Computed values

According to DFT (PBEsol), Hf2FeN (R-3m, No. 166) has an enthalpy of formation of -0.93 eV per atom.

At the HSE06 hybrid DFT level, Fe3CuPtNi7 (Pmmm) shows an enthalpy of formation of -0.25 eV per atom.

According to r2SCAN+rVV10, Sc2PtGa (P4/mmm, No. 123) has a V/N of 18.1 Å3/atom.

According to r2SCAN+rVV10, C6H16I2N2Pd (C2/c) (at 1 GPa) has a maximum first-shell bond length around palladium of 2.125 angstrom and a volume strain εV of -5.959 %.

At the rVV10 level, CH5NSe2 (Pc, No. 7) (at 4 GPa) shows a V/N of 11.9 Å3/atom.

At the r2SCAN meta-GGA level, Ce2AgAuSi2 (P3m1) shows an electronic density of states near the Fermi level (within about 0.2 eV) of 1.106 states/eV per atom, a near-EF spin polarization of 82.24 % and a maximum local spin moment of 0.920 Bohr magnetons.

At the DFT (PBEsol) level, Zr2TiPd2Ni2As4 (Pm, No. 6) shows a V/N of 16.2 Å3/atom.

According to r2SCAN meta-GGA, TiTaO4 (P2_1/c, No. 14) has an enthalpy of formation of -3.16 eV per atom.

According to DFT-LDA, Ti2TaVN2 (P4mm, No. 99) has a V/N of 11.4 Å3/atom.

According to DFT (PBEsol), NiPtPdSi3 (P4mm, No. 99) (at 20 GPa) has a V/N of 12.0 Å3/atom.

At the HSE06 hybrid DFT level, 6H-Ba4Ta2O9 (P6_3/m, No. 176) (-2.4% uniaxial strain along [1-100]) shows a calculated bandgap of 5.53 eV.

According to TM, Mn2RuGa (P4/mmm, No. 123) has a net spin moment of 0.00 μ_B/atom. Experiment gives Mn2RuGa (C1b, F-43m) a saturation moment per atom of 0.1 μB (cubic film).